Calculations on the gas-phase ligand-exchange reaction GeH$_{2}$(CH$_{2}$CH$_{3}$)$_{2}$ + Zn(C$_{2}$H$_{5}$)$_{2}$ → GeH(CH$_{2}$CH$_{3}$)$_{3}$ + ZnH(C$_{2}$H$_{5}$) with ωB97X-D3(BJ) yield a length of the newly formed Ge–C bond in the first product of 1.96 Å, a Mayer bond index for the Ge-C bond formed in the first product of 1.03, a q$_{Hirshfeld}$(Ge) in product 1 of 0.34 e, a length of the new zinc–hydrogen bond in the second reaction product of 1.54 Å, a Mayer bond order of the second product's new zinc–hydrogen bond of 0.94 and a Hirshfeld charge on Zn in the second product of 0.41 e.